According to PBEsol, SrSn2As2 (R-3m) (+1.6% biaxial strain in the (0001) plane) has a lowest zone-center optical phonon frequency (negative if imaginary) of 63.60 cm-1. According to PBE, CdZnO2 (P3m1) has a lowest zone-center optical phonon frequency (negative if imaginary) of 66.72 cm-1. At the PET-OMat-S (machine-learned potential) level, sulvanite-type Cu₃TaTe₄ shows a lowest zone-center optical phonon frequency (negative if imaginary) of 55.19 cm-1. At the LDA level, Sn2CO6 (C2) shows a lowest zone-center optical phonon frequency (negative if imaginary) of 90.92 cm-1.